DFT results

[DFT-HSE06] In2AlN2Sb (P3m1, no. 156): calculated bandgap energy = 0.00 eV
[DFT-HSE06] Pb2GeCl6 (R-3m): calculated bandgap energy = 3.27 eV